{"compound": "pristine TiN(100)", "system": "C atom (bonded to 2 C, and to Ti of the surface; one of 2 alike) of intact adsorbed 3-hexyne, adsorbed at an areal density of 0.86/nm²", "method": "r2SCAN ΔSCF on r2SCAN+rVV10 geometries", "remark": "its lab check passed, but had no case like this; a bond of the surface opens", "C 1s core-level binding energy (CLBE, Fermi-level reference, aligned to one measured peak) [eV]": 283.16}
{"compound": "In-Ga-Zn oxide (amorphous, 2:1:1 metal atomic ratio)", "system": "O atom (bonded to 3 In and 1 Zn; 3.47 Å from the defect) at interstitial H (charge +1; as a hydroxyl; nearest metals In at 2.6 Å, In at 2.8 Å, Ga at 2.8 Å, In at 2.9 Å and Ga at 3.1 Å)", "method": "r²SCAN", "remark": "not checked against measurements; a learned potential made the glass; without the cell's charged background, about 0.2 eV higher per unit of positive charge; with the core hole its sign may differ", "initial-state contribution to the O 1s binding energy shift from the average over O atoms in the defect-free film [eV]": 1.16, "initial-state oxygen 1s core-electron binding energy minus that of the same atom without the defect [eV]": 0.13}
{"compound": "onefold-coordinated O atom bonded to a single Si near the interface of amorphous SiO₂ on monolayer MoS₂", "system": "d_int = 1.5 Å (in a-SiO₂, from interface #1)", "method": "HISS", "remark": "one site in one model; shallow levels aren't counted; a metastable neutral radical may be missing", "lowest-energy charge state throughout the monolayer MoS₂ gap [e]": -1}
{"compound": "reaction Nb(N(CH3)2)5(g) + Si2H6(g) → NbSi2(s) + 5 CH3NCH2(g) + 11/2 H2(g)", "method": "CCSD(T) with measured sublimation enthalpies and rev-vdW-DF2's formation energy of the solid", "reaction enthalpy at 298 K [eV]": 3.09}
{"compound": "gaseous Co(CO)(NO)(CNMe)", "system": "name: carbonyl(methyl isocyanide)(nitrosyl)cobalt", "method": "PBE0-D3(BJ)//ωB97X-D3(BJ)", "remark": "not checked against measurements; the double hybrid and the other functionals disagree", "EA_ad [eV]": 1.17, "E(neutral) − E(anion) at the anion's equilibrium geometry [eV]": 1.83}
{"compound": "amorphous Ta₂O₅ film surface with an areal OH density of 4.7/nm²", "system": "reaction [C2H5O]* + Hf(NMe2)4 → NMe2* + [C2H5O]Hf(NMe2)3 (Hf(NMe2)4 = tetrakis(dimethylamido)hafnium) at a full inhibitor layer of ethanol (bound by EtOH + OH* → C2H5O* + H2O; 4.7 per nm²), supercell area 1.27 nm², p_gas = 10 Pa", "method": "transition-state theory on ωB97M-V//r2SCAN+rVV10", "remark": "not checked against measurements; from a constrained structure, not a true saddle; in the adsorbed product the ligand only bridges to the surface; one patch of a glass that a learned potential made; the products lie above the transition state; the slab has a lower form; with estimated vibrations", "base-10 logarithm of the per-site net rate in s⁻¹ at 150 °C, assuming no competing reactions": -1.2, "base-10 logarithm of the per-site net rate in s⁻¹ at 250 °C, assuming no competing reactions": -2.2, "base-10 logarithm of the per-site net rate in s⁻¹ at 350 °C, assuming no competing reactions": -3.0}
{"compound": "amorphous GeSe2", "system": "reaction Se-Se + HF → Se-F + H-Se of one molecule with one Se-Se bond, at one 2.41 Å bond picked for a low transition state and for a low product, with the attacked Se bonded to 1 Ge and 1 Se, and the leaving Se to 1 Ge and 1 Se at an angle of 86° to the bond", "method": "rev-vdW-DF2 on r2SCAN+rVV10 geometries", "remark": "barely checked against measurements; a learned potential made the glass; probably about 0.2 eV too low, to judge by coupled cluster on molecules", "transition-state energy relative to the gas-phase molecule and pristine glass [eV]": 0.81, "activation barrier ΔE‡ referenced to the molecule's most stable precursor state at the bond [eV]": 1.32}
{"compound": "In-Ga-Zn oxide (amorphous, 2:1:2 metal atomic ratio)", "system": "O atom (bonded to 1 In and 2 Ga at 1.81 to 2.08 Å), quenched structure 3, no defects", "method": "HSE06 on r2SCAN geometries", "remark": "such values missed their lab check; a learned potential made the glass", "C_Q(¹⁷O) [MHz]": 5.44}
{"compound": "Pca2₁ Hf₀.₅Zr₀.₅O₂ with 6.25% Gd on cation sites, compensated by vacancies on 1.56% of O sites", "system": "(111)-oriented film at -2% epitaxial strain, biaxial, one Hf₁₅Zr₁₅Gd₂O₆₃ special quasirandom structure, uniform switching through the t-phase", "method": "r2SCAN+rVV10", "remark": "not checked against measurements", "polarisation switching barrier [meV per formula unit]": 49.0, "energy offset of the reversed-polarization state from the starting state, without dopant migration [meV per formula unit]": 27.2, "Ps = ΔP/2 along the c axis [μC/cm2]": 51.8, "out-of-plane spontaneous polarization [μC/cm2]": 30.9}
{"compound": "conversion of singlet distorted octahedral [WO₂Cl(OH)(H₂O)₂] to singlet trigonal bipyramidal [WO₂Cl(OH)(H₂O)] in aqueous solution", "system": "equation balanced using liquid H2O", "method": "LC-ωPBE-D3(BJ)/SMD//B3LYP-D4 with no outer waters", "remark": "not checked against measurements", "standard-state Gibbs free energy change (25 °C) [kJ/mol]": 18.5}
{"compound": "TaCl₅ on unpassivated C54-TiSi₂(001)", "system": "not dissociated, surface concentration 0.64E14 cm-2", "method": "r2SCAN+rVV10", "remark": "the thin slab distorts; the surface is metastable, as it has a lower form; at best metastable, as a reacted form is lower in r2SCAN+rVV10", "q_ads (Bader, net) [e]": -1.44, "adsorption-induced work function change [eV]": 1.24}
{"compound": "low-density a-InGaZnO₄ (5.53 g/cm³) with interstitial Cl", "system": "where the charge -1 state is a chloride ion with Cl bound to one Zn at 2.28 Å and another at 2.63 Å, Fermi energy at the conduction band edge, relative to half a Cl₂ molecule", "method": "HSE", "remark": "a learned potential made the glass; not checked against measurements; one site in one model", "formation energy at charge -1 [eV]": -0.89}
{"compound": "amorphous Al2O3 with 7.2 OH per nm²", "system": "reaction [C2H5O]* + Hf(NMe2)4 → NMe2* + [C2H5O]Hf(NMe2)3 (Hf(NMe2)4 = tetrakis(dimethylamido)hafnium) at a full inhibitor layer of ethanol (bound by EtOH + OH* → C2H5O* + H2O; 5.4 per nm²), less one molecule per cell,, 1.11 nm² cell", "method": "r2SCAN+rVV10", "remark": "not checked against measurements; one patch of a glass that a learned potential made; the slab has a lower form", "energy of the adsorbed products relative to the separated reactants [eV]": -0.64}
{"compound": "the aqueous reaction H3PO4 + Y(OH)2(OYCl2(H2O))(H2O) → YCl2(OP(O)(OH)2)(H2O) + Y(OH)3(H2O)", "system": "undissociated molecules at 1 mol/L in pure water, no explicit solvent", "method": "ωB97M-V/SMD//B3LYP-D4", "remark": "checked against only a few measurements", "free-energy change ΔG from reactants to products at 25 °C [kJ/mol]": -7.8, "ΔE_rxn (electronic) [kJ/mol]": -6.7}
{"compound": "gaseous As(NMe2)3", "system": "name: tris(dimethylamino)arsine", "method": "B2GP-PLYP-D3(BJ)//ωB97X-D3(BJ)", "remark": "not checked against measurements", "vertical ionization potential [eV]": 7.47, "adiabatic ionisation energy [eV]": 7.08}
{"compound": "gas-phase dissociation AlBr3(OMe2)⁺ → AlBr2(OMe2) + Br⁺", "method": "ωB97M-V//ωB97X-D3(BJ)", "remark": "not checked against measurements", "energy change on dissociation at 0 K [eV]": 6.96}
{"compound": "periodic bulk crystal of HfF₄", "space_group": "C2/c", "system": "etch reaction HfF4(s) + Htfac(g) → HfF3(tfac)(g) + HF(g) (tfac = trifluoroacetylacetonate)", "method": "r2SCAN+rVV10", "energy of the overall reaction per atom removed [eV]": 2.54}
{"compound": "the reaction SiH3F* → SiH3* + F* on Ir(211)", "method": "harmonic transition-state theory on optB88-vdW//rev-vdW-DF2", "remark": "the same calculation in rev-vdW-DF2 missed its lab check on barriers; the path may rise further; it probably has a faster way to split; only an estimate, as no saddle converged; a reactant or product has no intact minimum; further bonds break past the saddle", "log10 of the forward rate coefficient in s⁻¹ at 200 °C": 9.4, "log10 of the forward rate coefficient in s⁻¹ at 300 °C": 9.7, "log10 of the forward rate coefficient in s⁻¹ at 400 °C": 9.9, "common logarithm of the reaction probability per molecule striking the surface from the gas at 300 °C": -1.9}
{"compound": "gas-phase dissociative ionization e⁻ + ScMe2(OH) → ScMe(OH) + CH3⁺ + 2 e⁻", "method": "ωB97M-V//ωB97X-D3(BJ)", "remark": "not checked against measurements", "0 K thermochemical limit for the reaction [eV]": 12.70}
{"compound": "Y on the Hf sublattice paired with a missing O atom at the 180° ferroelectric domain wall on (100) in polar orthorhombic (Pca2₁) HfO₂", "system": "with the tetragonal pattern reversed and the polar layers in register, charge +1, defect at (0, 0, 0) and (0.25, -0.25, 0.25) of the non-polar parent's cell, 3-fold O site, one defect per 51 Å² of wall", "method": "LDA on r2SCAN+rVV10 geometries", "remark": "not checked against measurements; the defect changes its form as the wall passes; a layer can be half reversed, so the wall's places are only nominal; the wall slides freely from some places; the wall is held partway through a step, so it depends on the defects' spacing; uncorrected for its images' field, which can attract the wall", "defect–domain-wall binding energy (positive = attractive) [eV]": 1.265}
{"compound": "gas-phase dissociation BH2(NMe2) → BH2 + NMe2", "method": "B2GP-PLYP-D3(BJ)//ωB97X-D3(BJ)", "remark": "not checked against measurements", "BDE(0 K) [eV]": 5.60}
{"compound": "ZnO (hexagonal, P63mc) with 2.78% H occupancy on the O site (1.2×10²¹ cm⁻³)", "system": "neutral impurities periodically arranged on sites of 3m symmetry, undoped crystal's r2SCAN cell dimensions, no spin-orbit interaction", "method": "TASK on r2SCAN geometries", "remark": "the same calculation in HSE06 missed its lab check; another form is close in energy, and other methods may prefer it", "cc component of the optical mass tensor for undoped host bands rigidly filled to the same electron density [m_e]": 0.447, "in-plane (⊥ c) electron optical mass for the rigid-band host at equal carrier concentration [m_e]": 0.467}
{"compound": "orthorhombic CaCuIn₂", "space_group": "Cmcm, orthorhombic", "system": "at the r2SCAN equilibrium geometry, lattice constants ordered a < c < b", "method": "r2SCAN + spin-orbit coupling + Boltzmann transport with a constant relaxation time", "remark": "the same calculation in r2SCAN missed its lab check on Hall coefficients for a constant mean free path", "initial slope dρ_H/dB of the ordinary Hall resistivity for B ∥ a at 295 K (negative if electron-like) [×10⁻¹⁰ m³/C]": -2.35, "ordinary Hall effect (OHE) coefficient in a weak b-axis magnetic field at 295 K (negative for electrons) [×10⁻¹⁰ m³/C]": 5.31, "295 K low-field ordinary Hall coefficient (B along c, electrons negative, holes positive) [×10⁻¹⁰ m³/C]": 4.36, "direction-averaged initial slope dρ_H/dB of the ordinary Hall resistivity at 295 K (negative if electron-like) [×10⁻¹⁰ m³/C]": 2.44}
{"compound": "amorphous ternary oxide containing gallium and zinc in a mole ratio of 1 to 1", "system": "Ga atom (bonded to 4 O; 3.49 Å from the defect) at interstitial H (charge -1; as H on metal; nearest metals Zn at 1.6 Å, Zn at 1.9 Å, Ga at 2.2 Å, Ga at 3.0 Å and Ga at 3.1 Å)", "method": "r²SCAN", "remark": "not checked against measurements; a learned potential made the glass; usually not the lowest form at this charge; without the cell's charged background, about 0.2 eV higher per unit of positive charge; with the core hole its sign may differ", "initial-state contribution to the Ga 1s binding energy shift from the average over Ga atoms in the defect-free film [eV]": 0.07, "initial-state gallium 1s core-electron binding energy minus that of the same atom without the defect [eV]": -0.28}
{"compound": "In-Ga-Zn oxide (amorphous, 1:3:6 metal atomic ratio)", "system": "interstitial H (charge 0; as H on metal; nearest metals Zn at 1.7 Å, Zn at 1.7 Å, Zn at 2.6 Å, Zn at 3.3 Å and Ga at 3.4 Å)", "method": "r²SCAN", "remark": "not checked against measurements; a learned potential made the glass; the structure isn't a minimum in HSE06; this form is never the stable one in HSE06", "rms EPR linewidth ΔB_rms (whole pattern, In, Ga and H hyperfine structure) [mT]": 6.3, "RMS field spread σB of the whole In, Ga and H EPR hyperfine pattern about its center of gravity (largest single-nucleus contribution excluded) [mT]": 3.2, "spin delocalization (participation ratio, fraction of the ~150-atom cell)": 0.053}
{"compound": "amorphous HfO2 with 6.7 OH per nm²", "system": "reaction OH* + benzotriazole → C6H4N3* + H2O, 1.19 nm² cell", "method": "HSE06-D3(BJ)//r2SCAN+rVV10", "remark": "r2SCAN+rVV10 missed its lab check on barriers; a lower path may exist; one patch of a glass that a learned potential made; other bonds change too", "activation energy Ea referenced to the adsorbed state [eV]": 0.44, "transition-state energy relative to the separated reactants [eV]": -1.27}
{"compound": "zinc-blende indium phosphide", "system": "P vacancy defect, total magnetic moment 1 μB for q = +2 and 0 μB for q = +1", "method": "HISS", "remark": "one charge is never the lowest (negative U); one vibration describes it poorly; from an extrapolated curve; such barriers missed their lab check, and real ones can be far lower", "activation barrier for capture of a hole at charge +1, Marcus model [eV]": 0.04}
{"compound": "gaseous AlMe(NMe2)", "system": "name: (dimethylamido)(methyl)aluminium", "method": "binary-encounter-Bethe (BEB) theory on Hartree-Fock orbitals with an ωB97M-V threshold", "remark": "not checked against measurements", "peak total electron-impact ionisation cross-section [Å²]": 14.2, "electron kinetic energy at the ionisation cross-section peak (E_peak) [eV]": 68}
{"compound": "GeF₂Cl⁻ formation by electron attachment to gas-phase GeHF₂Cl with loss of a neutral hydrogen atom", "method": "ωB97M-V//ωB97X-D3(BJ)", "remark": "not checked against measurements", "0 K thermochemical limit for the reaction [eV]": -0.39}
{"compound": "HfO₂ on gallium-terminated (001) GaAs", "system": "Hf atom (bonded to 6 O at 1.96 to 2.17 Å; 5.3 Å into the amorphous HfO2 from the interface) in a stack", "method": "PBEsol ΔSCF on HSE06 geometries", "remark": "atoms' shifts narrowly missed their lab check; one small model of the interface; the frozen core made Hf's shifts 21% too large in test molecules", "Hf 4f binding energy shift relative to the average inside the amorphous HfO₂ [eV]": -0.41, "Hf 4f XPS shift (initial-state part, referenced to the average peak position inside the amorphous HfO₂ film) [eV]": -0.46, "final-state part of the Hf 4f CLS (vs. a-HfO₂ interior mean) [eV]": 0.05}
{"compound": "gaseous Ge(OH)", "system": "name: hydroxogermanium", "method": "r2SCAN-D4//ωB97X-D3(BJ)", "remark": "not checked against measurements", "vertical ionization potential [eV]": 7.25, "adiabatic ionisation energy [eV]": 6.97, "EA_v [eV]": 0.63, "EA_ad [eV]": 0.74, "E(neutral) − E(anion) at the anion's equilibrium geometry [eV]": 0.84}
{"compound": "β-Si3N4(0001) with 6.0 OH and 6.0 NH per nm²", "system": "ordered monolayer of the aminosilane C8H21NSi (O-H* + R-SiMe2(NMe2) → O-SiMe2R* + HNMe2, R = butyl), 2 molecules per nm², 1 per cell", "method": "optB88-vdW on rev-vdW-DF2 geometries", "remark": "not checked against measurements", "per-molecule reaction energy ΔEr (from the uncoated surface and gaseous reactant, ΔEr < 0 favorable) [eV]": -1.34}